Simulation summary

rev-vdW-DF2//r2SCAN+rVV10 gives the reaction Si-O-H* + InMe3 → Si-O-InMe2* + CH4 (next cycle's ligand exchange; following O-H* + SiCl4 → O-SiCl3* + HCl and then O-SiCl3* + H2O → O-SiCl2(OH)* + HCl and then O-SiCl2(OH)* + H2O → O-SiCl(OH)2* + HCl and then O-SiCl(OH)2* + H2O → O-Si(OH)3* + HCl; the grafted Si is bonded to one O of the surface) on (101)-oriented alpha-cristobalite SiO2 with a silanol number of 4.9 OH/nm2 (all single silanols) (slab area 1.63 nm² per cell) (remark: not checked against measurements) a ΔE_ads of the pre-reaction complex (negative when bound) of -0.75 eV, a ΔE from infinitely separated reactants to infinitely separated products of -1.47 eV, a reaction energy ΔE at the best site sampled, with reactants and products at infinite separation of -1.73 eV, a reaction energy from isolated reactants to adsorbed products (before desorption) of -1.60 eV and a volatile by-product desorption energy of 0.12 eV.

HSE06-D3(BJ)//r2SCAN+rVV10 gives the etch step (*Si)SiI3 + HI(g) → *SiH + SiI4(g) (HI breaking the last Si-Si back bond; once the site has reacted with 2 HI) on Si(111), with one H on each top Si atom (1.15 nm² cell) (remark: not checked against measurements) a ΔE_ads prior to reaction (< 0 when bound) of -0.36 eV and an energy of the separated products relative to the separated reactants for the best site found of -0.89 eV.

rev-vdW-DF2//r2SCAN+rVV10 predicts that the etch step (*Ge)Ge(OH)3 + H2O(g) → *GeH + Ge(OH)4(g) (H2O breaking the last Ge-Ge back bond; once the site has reacted with 2 H2O) on H-terminated Ge(111) (one H per surface Ge atom) (supercell cross-section 1.25 nm²) (remark: not checked against measurements) has a ΔE_ads prior to reaction (< 0 when bound) of -0.46 eV.

HSE06-D3(BJ)//r2SCAN+rVV10 predicts that the etch step (*N)2(*NH)ZrF + HF(g) → (*N)2ZrF2···*NH2 (HF adding across the Zr-N back bond (to *NH); Zr in place of the reacting Si atom; the site also has a dative bond to *NH) on NH2/NH-terminated β-Si3N4(0001) (6.0 NH2/nm², 6.0 NH/nm²) (supercell cross-section 1.50 nm²) (remark: not checked against measurements) has a ΔE_ads prior to reaction (< 0 when bound) of -0.69 eV and a reaction energy from separated reactants to product of -1.58 eV.

RPBE//r2SCAN+rVV10 gives the ligand transfer O* + Htfac → O-H* + tfac* (tfac = trifluoroacetylacetonate), which hands tfac to a top Hf atom (originally bonded to 5 O) on bare amorphous HfO2 (1.19 nm² cell) (remark: not checked against measurements; one patch of a glass that a learned potential made) a ΔE_ads before reaction (negative if bound) of -0.31 eV and a reaction energy from the separated reactants to the product of -1.42 eV.